Calculated properties

When RbHS (space group Cmcm) (+2% biaxial strain in the (001) plane) is calculated with BEEF-vdW, the mean atomic volume is 28.8 Å³/atom.